crystal  symmetry  system  method  volume [Å³ per atom]
VKCs₂I₆  No. 225  -  GGA-PBEsol  43.2
ZrHfCu₄Se₆  No. 6  +1.6% axial strain in the [010] direction  PET-OMAD-S+D3(BJ) (machine-learned potential)  19.4
AlRuNbMg  No. 216  -  HSE06 hybrid DFT  15.3
GaWCl₆  No. 216  -  GGA-PBEsol  26.3
Ni₂KTe₂  No. 139  -  GGA-PBEsol  22.9
Tl₂GeSe₃  No. 2  biaxially strained by +0.75% in the (001) plane  GGA-PBEsol  28.5
AlZr₃N  No. 63  -1.5% axial strain in the [001] direction  HSE06 hybrid DFT  17.2
In4Al3Sb7  R3m  +3% biaxial strain in the (0001) plane  GGA-PBEsol  33.7